Formula	Symmetry	System	Theory	Mean lateral strain ε<sub>lat</sub> [%]
TaCo6Ge6	P6/mmm	-1% uniaxial strain along [1-100]	PBE	0.233